Calculated properties

cubic Ni3Ti in Fm-3m
functional: PBEsol
remark: without LO-TO splitting
highest Γ-point phonon frequency: 250 cm⁻¹

tetragonal CoMn3Sn4 in P4/mmm
functional: PBEsol
formation energy from the elements: 0.21 eV/atom

rhombohedral CrP2Se6 in R3, +3% biaxial strain in the (0001) plane
functional: r2SCAN+rVV10
magnetic moment: 0.22 μB per atom

bromoform (CHBr3) in P63, at 8 GPa
functional: HSE06+D3
calculated lowest direct band-gap energy E_dir: 4.570 eV

Mg2CoZn3 in R-3m, +3.6% shear strain between [11-20] and [1-100]
functional: SCAN+rVV10
density of states N(E) averaged over approximately E_F ± 0.2 eV: 0.491 states/eV per atom

orthorhombic In2O6Te in Cmce, on the lattice of Bi2TeO6
functional: PBEsol
reflectivity at 589 nm: 19.66 %
refractive index at 589 nm: 2.494
optical constant k at λ = 589 nm: 0.458
refractive index at 193 nm: 2.111
optical constant k at λ = 193 nm: 1.075

cubic InMnPd2 in Fm-3m, +3% biaxial strain in the (001) plane
functional: PBEsol
magnetic moment: 1.05 μB per atom

tetragonal Ge2Pd7V in I4/mmm
functional: PBEsol
density: 10.21 g/cm^3
average nearest-neighbor distance ⟨d_NN⟩: 2.537 angstrom
unit-cell parameter a: 3.928 angstrom
c lattice constant: 19.84 angstrom
average distance from the Pd site to its first coordination shell: 2.692 angstrom